Calculated properties

a Si dangling bond (backed by two O and one Si) with added OH near the interface of SiO2 on Si0.75Ge0.25(110) strained to Si, 1.4 Å into the amorphous SiO2 from interface 1; r²SCAN (remark: one site in one model; the site was built around H, so may be tight; a lower structure may be missing; not checked against measurements); OH binding energy (positive = bound) vs. the free radical, charge state 0 before and after: 5.50 eV; binding energy (positive if bound) relative to a free OH radical (Fermi level at the VBM of Si0.75Ge0.25): 5.45 eV; binding energy (positive if bound) relative to a free OH radical (Fermi level at mid-gap of Si0.75Ge0.25): 5.50 eV; binding energy (positive if bound) relative to a free OH radical (Fermi level at the CBM of Si0.75Ge0.25): 5.50 eV
Si dangling bond (backed by three C) with added OH near the interface of SiO2 on the polar faces of 4H-SiC, 0.8 Å into the 4H-SiC from its (0001) silicon-face interface with SiO2 (interface 1); HSE (remark: one site in one model; the site was built around H, so may be tight; a lower structure may be missing; not checked against measurements); OH binding energy (positive = bound) vs. the free radical, charge state 0 before and after: 4.68 eV; binding energy (positive if bound) relative to a free OH radical (Fermi level at the VBM of 4H-SiC): 2.96 eV; binding energy (positive if bound) relative to a free OH radical (Fermi level at mid-gap of 4H-SiC): 4.53 eV; binding energy (positive if bound) relative to a free OH radical (Fermi level at the CBM of 4H-SiC): 4.60 eV
As dangling bond (backed by one As, one Ga and one In) with added OH near the interface of Al2O3 on As-terminated In0.5Ga0.5As(001), depth 0.9 Å in the In0.5Ga0.5As, upper As-terminated (001) face against Al2O3, interface 1; r²SCAN (remark: one site in one model; the site was built around H, so may be tight; a lower structure may be missing; the passivant doesn't stay bonded at the defect; the defect moves or rebonds away from this site; not checked against measurements); OH binding energy (positive = bound) vs. the free radical, charge state -1 before and after: 3.94 eV; binding energy (positive if bound) relative to a free OH radical (Fermi level at the VBM of In0.5Ga0.5As): 3.94 eV; binding energy (positive if bound) relative to a free OH radical (Fermi level at mid-gap of In0.5Ga0.5As): 3.94 eV; binding energy (positive if bound) relative to a free OH radical (Fermi level at the CBM of In0.5Ga0.5As): 3.94 eV
Ga dangling bond (backed by three N) with added OH near the interface of SiO2 on the polar faces of GaN, d = 0.7 Å into GaN, interface 1: Ga-polar GaN(0001)/SiO2; HISS (remark: one site in one model; the site was built around H, so may be tight; a lower structure may be missing; the defect moves or rebonds away from this site; not checked against measurements); OH binding energy (positive = bound) vs. the free radical, charge state +1 before and after: 3.32 eV; binding energy (positive if bound) relative to a free OH radical (Fermi level at the VBM of GaN): 6.37 eV; binding energy (positive if bound) relative to a free OH radical (Fermi level at mid-gap of GaN): 4.34 eV